TaTiCN [Imm2] by DFT (PBEsol) → bulk modulus 286 GPa